Simulation summary

## luzonite Ga3AlAs4 (P-43m), O interstitial (O_i), ordered alloy
r2SCAN with HSE06 band edges results
remark: a lower state may be missing
maximum stable charge state: 0.00 e
lowest thermodynamically stable charge state: -2 e

## SiO2 on strained Si0.5Ge0.5(001), lattice-matched in-plane to Si, Si dangling bond (backed by two Si and one Ge, a model of the Pb1 centre) near the interface, 1.0 Å into the Si0.5Ge0.5 from interface 1, total charge 0, reaction: Si-H → H in one of that atom's back bonds
hybrid DFT (HSE06) results
remark: one path at one site in one model; this method missed its lab check
Ea (forward): 1.92 eV